When K8Ba4Y4Se11SI3Br in Pm is calculated with HSE06 hybrid DFT, the calculated least direct gap is 2.78 eV.
When the cesium copper oxide Cs3CuO3 in P21/c is calculated with r²SCAN+U, the volume is 22.7 Å³/atom.
When Re3ON in P-3m1 is calculated with r2SCAN meta-GGA, the volume is 11.8 Å³/atom.
When NaNbO3 in R3c is calculated with r²SCAN+rVV10, the shear modulus is 56 GPa and the Young's modulus is 147 GPa.
We ran r2SCAN meta-GGA on In2Te3Se2 in Cc and found that its formation energy is -0.38 eV/atom.
We ran r2SCAN meta-GGA on the Ru-Os-Ga-Al compound RuOsGa2Al2 in P4/mmm and found that its shear modulus is 135 GPa and its Young's modulus is 329 GPa.
We ran G0W0@r²SCAN (with r²SCAN's spin-orbit coupling added) on the thallium yttrium oxide TlYO3 in Ibca and found that its calculated least direct gap by G0W0 with spin-orbit coupling is 2.20 eV and its calculated excess of the least direct gap over the band gap by G0W0 with spin-orbit coupling is 0.00 eV.
When NaBiTeSe in R-3m is calculated with r²SCAN+rVV10, the volume is 29.2 Å³/atom.
When TmOI in P4/nmm (temperature: 300) is calculated with Boltzmann equation in r²SCAN+D4, the mean lattice thermal conductivity at 300 K by the Boltzmann equation in r2SCAN is 5.42 W/(m K), the lattice thermal conductivity in its worst direction at 300 K by the Boltzmann equation in r2SCAN is 0.54 W/(m K), the ratio of the lattice thermal conductivity in r2SCAN with dispersion forces at 300 K in the best direction to that in the worst is 14.7, the mean width of the phonons, as a share of their frequency, in r2SCAN with dispersion forces at 300 K is 2.1 % and the share of the lattice thermal conductivity that is tunnelling between modes at 300 K by the Boltzmann equation in r2SCAN is 2.00 %.
We ran r²SCAN+U+rVV10 on CaCu2O3 in Pmmn and found that its volume is 11.7 Å³/atom.
We ran r2SCAN meta-GGA on the magnesium aluminum boride MgAlB4 in Immm and found that its density is 2.96 g/cm³, its energy above competing phases is 29 meV/atom, its cohesive energy is 5.16 eV/atom and its states at Fermi level is 0.12 per eV per atom.
We ran r²SCAN, from the optical spectrum on Ge2AsO6 in P42/mnm and found that its plasma energy of the free electrons is 2.49 eV.
When the barium gold tin sulfide BaAu2SnS4 in I222 is calculated with r²SCAN+rVV10, the volume is 25.9 Å³/atom.
We ran r²SCAN+rVV10 on Sr4PtBi2 in I-42d and found that its net magnetic moment is 0.00 μB/atom.
We ran r²SCAN, Reuss's bound at 300 K on the Mn-Ni-Al compound MnNiAl2 in P4/mmm and found that its Reuss bulk modulus at 300 K by r2SCAN is 108.2 GPa.
When the lithium uranium tungsten nitride Li12U3WN12 in Im-3m is calculated with r2SCAN meta-GGA, the bulk modulus is 155 GPa.